AlN (space group P6$_3$mc), primary N recoil, wurtzite lattice, 4 Al nearest neighbours, simulation cell of 192 atoms at 0 K, initial velocity at roughly 3° to [11$\bar{2}$0] and 38° to the direction towards a bonded neighbour, along a line passing 0.2 Å from the N atom 3.1 Å in front by r2SCAN molecular dynamics (remark: not checked against measurements; from the kinematics of one head-on collision with a free atom) → minimum Xe ion energy to give the threshold recoil (for any lasting damage) 56.5 eV, minimum electron energy to give the threshold recoil (for any lasting damage) 113 keV